- In2AlP2As (Imm2), (1 0 0) surface, film thickness 6.2 Å: PBE computed smallest direct gap 0.985 eV
- ordered In0.5Ga0.5S (P-6m2), substitutional zinc on the gallium site, sublattice concentration 1/8: SevenNet-0 (machine-learned potential) (remark: doubtful: it includes the strain energy of another functional's geometry) substitution energy 0.50 eV
- Cu2InAlO4 (C2/m): PBE electron effective mass 0.50 m_e
- ordered W0.25Mo0.75O3 (Pm), substitutional phosphorus on the oxygen site (site 4 of 12), 2.08% P substitution: LDA net spin moment of the cell 1 μB, largest spin moment on one atom 0.500 μB